Computed values

* Pd5LaAs2 (Immm): r2SCAN quadrupole coupling size (As) 52.7 MHz, highest NQR line (As) 29.5 MHz
* Y2Pd5Sn2 (P4/mmm): r2SCAN reflectance (450 nm) 49 %, reflectance (550 nm) 52 %, reflectance (633 nm) 63 %, reflectance (650 nm) 65 %
* PtAgCsF6 (P312): r2SCAN formation energy -1.90 eV per atom
* ZnCu3Hf (P2_1/m): r2SCAN plasma frequency 4.15 eV, rms Fermi velocity 4.74 ×10⁵ m/s, resistivity times mean free path 14.6 ×10⁻¹⁶ Ω m², lowest plasma frequency 2.92 eV, highest plasma frequency 5.00 eV, resistivity times mean free path along best axis 10.4 ×10⁻¹⁶ Ω m²
* Sc2CaSe4 (P2/m): r2SCAN+rVV10 field gradient Vzz (Ca) -1.05 ×10²¹ V/m², field gradient's asymmetry (Ca) 0.55, quadrupole coupling size (Ca) 1.03 MHz, highest NQR line (Ca) 0.214 MHz
* CoGeS (P2_1): r2SCAN energy above hull 20 meV/atom, cohesive energy 4.21 eV/atom, density 6.33 g/cm³
* Ag2In8Sn (P-1): r2SCAN states at the Fermi level per eV per atom of its element (Ag 4d) 0.053, states at the Fermi level per eV per atom of its element (In 5s) 0.12, states at the Fermi level per eV per atom of its element (In 5p) 0.36, states at the Fermi level per eV per atom of its element (Sn 5s) 0.085, states at the Fermi level per eV per atom of its element (Sn 5p) 0.36
* CaLa3Ru (Pm-3m): r2SCAN interband ε2 (0.5 eV) 78, interband ε2 (0.75 eV) 46, interband ε2 (1 eV) 28, interband ε2 (1.25 eV) 32, interband ε2 (1.5 eV) 19, interband ε2 (2 eV) 14
* HoNdNa2O4 (I-4m2): r2SCAN (remark: 4f levels left out) theoretical band gap 4.40 eV
* Ir2CoCr (Pmm2): r2SCAN states at Fermi level with spin-orbit coupling 0.75 per eV per atom, cohesive energy with spin-orbit coupling 5.30 eV/atom
* Ru2PbO6 (P-31m): r2SCAN net magnetic moment 0.00 μB per atom
* Bi3O2F5 (Pnma): r2SCAN formation energy -2.21 eV per atom
* lithium peroxide (P-6m2): r2SCAN hole mass (in the ab plane) 3.4 m_e, hole mass (along c) 1.9 m_e
* Sn4Zn3ScBa2 (P-4m2): r2SCAN interband ε2 (0.5 eV) 41, interband ε2 (0.75 eV) 18, interband ε2 (1 eV) 13, interband ε2 (1.25 eV) 17, interband ε2 (1.5 eV) 20, interband ε2 (2 eV) 20
* Zr2Pd3 (I4/mmm): r2SCAN states at the Fermi level per eV per atom of its element (Zr 4d) 0.87, states at the Fermi level per eV per atom of its element (Pd 4d) 0.18
* SnGaIrCa (Amm2): r2SCAN shear modulus 39.0 GPa, Young's modulus 99.9 GPa, Poisson ratio 0.28, density 8.40 g/cm³, hydrostatic bulk modulus 70.8 GPa, universal anisotropy index 1.0